Simulation summary

r2SCAN+D3(BJ) run on BaSbSe2F (P2_1/c, #14) finished: a = 14.18 angstrom, unit cell dimension b = 6.287 angstrom, unit-cell edge length c = 6.208 angstrom
r²SCAN run on Ta4AlC3 (P6_3/mmc, #194), point defect Au_Ta (6-fold site), 3.12% Au doping finished: a = 3.127 angstrom, unit-cell edge length c = 24.26 angstrom, mean distance between the dopant and its 6 nearest neighbours = 2.376 angstrom, ΔV_atom/V_atom = 0.573 %
PBEsol run on InGa5AlP7 (Imm2, #44) finished: a = 3.890 angstrom, unit cell dimension b = 3.890 angstrom, unit-cell edge length c = 38.62 angstrom
PBEsol run on FeIrPt6 (C2/m, #12), point defect Co_Fe, substituted fraction x = 1/4 finished: a = 5.453 angstrom, unit cell dimension b = 5.453 angstrom, unit-cell edge length c = 8.269 angstrom, mean distance between the dopant and its 12 nearest neighbours = 2.691 angstrom, ΔV_atom/V_atom = -0.186 %